formula, system, theory, remark, result
gaseous VF5, name: vanadium pentafluoride, ωB97M-V//ωB97X-D3(BJ), "not checked against measurements; unsure, as CCSD(T) disagrees", vertical electron detachment energy of the anion 5.04 eV
gaseous Cu(acac)(NCMe), name: (acetonitrile)(acetylacetonato)copper, r²SCAN-D4//ωB97X-D3(BJ), not checked against measurements, VDE of the rearranged anion 1.87 eV
gaseous Fe(C2Me2)(CO)4, name: (2-butyne)tetracarbonyliron, PBE0-D3(BJ)//ωB97X-D3(BJ), not checked against measurements, VDE (anion optimizes to a loose complex of fragments) 2.88 eV
gaseous MnCp(CO)(NH3), name: ammine(carbonyl)(cyclopentadienyl)manganese, r²SCAN-D4//ωB97X-D3(BJ), not checked against measurements, VDE (anion optimizes to a loose complex of fragments) 1.35 eV
gaseous Cu(nacnac)(OH2), "name: aqua(N,N'-dimethyl-2,4-pentanediiminato)copper", PBE0-D3(BJ)//ωB97X-D3(BJ), not checked against measurements; the ion is at best metastable, VDE (anion optimizes to a loose complex of fragments) 0.49 eV
gaseous Mo(NH3), name: amminemolybdenum, CCSD(T)//ωB97X-D3(BJ), not checked against measurements, VDE (anion optimizes to a loose complex of fragments) 0.87 eV
gaseous Cu(MeCp)2, name: bis(methylcyclopentadienyl)copper, r²SCAN-D4//ωB97X-D3(BJ), not checked against measurements; the double hybrid and the other functionals disagree, vertical electron detachment energy of the anion 2.33 eV